| compound | system | theory | remark | result |
|---|---|---|---|---|
| an O vacancy near the interface of amorphous HfO2 on amorphous In3GaZn2O8 | 2.5 Å into the amorphous In3GaZn2O8 from interface 1, at a site bonded to 3 In + 1 Zn, Fermi level at the VBM of amorphous In3GaZn2O8, against O2 molecules | r²SCAN | one site in one model; a lower structure may be missing; not checked against measurements | ΔEf, charge state +2 0.85 eV |
| clean m-HfO2(-111) | C atom (bonded to 3 H and N; C-N 1.46 Å) of intact adsorbed Hf(NMe2)4, surface coverage 0.76 nm⁻² | r2SCAN ΔSCF on r2SCAN+rVV10 geometries | not checked against measurements | C 1s XPS chemical shift vs. C bonded to 3 H and one N in gaseous tetrakis(dimethylamido)hafnium -0.14 eV; initial-state C 1s CLS vs C bonded to 3 H and N in Hf(NMe2)4(g) 1.26 eV; core-hole screening contribution to the C 1s core-level shift with respect to C bound to 3 H and N in gas-phase TDMAH -1.40 eV |